Calculated properties

r2SCAN molecular dynamics predicts that a struck O lattice atom in hafnium(IV) oxide (baddeleyite structure, monoclinic, a < b < c, β = 99°, Hf coordination 3, 192 atoms at 0 K, recoil vector about 3° from [-100], angle to nearest bond 59°, passing the Hf atom 3.4 Å ahead at a distance of 1.0 Å) (remark: not checked against measurements) has a stored energy of the relaxed damage for a recoil energy of 42.8 eV of 4.87 eV.